DFT results

Q: What does r²SCAN give for a neutral interstitial H atom in HfZr3O8 in #25 (24-atom supercell, elemental reference states)?
A: The E_f is 3.06 eV.

Q: What does AM05 give for TaTiB2 (10-10) in #166 (film thickness 5.6 Å)?
A: The WF is 3.74 eV.

Task: estimate the PBEsol result for VTaC2 (11-20) in #166 (film thickness 4.6 Å) (remark: doubtful: it includes the strain energy of another functional's geometry).
Answer: surface energy per unit area 3.61 J m⁻²

Q: What does HSE06@PBE give for the (001) surface of SiGe in C2/m (6.7 Å film, hydrogen-capped)?
A: The calculated lowest direct bandgap is 2.300 eV.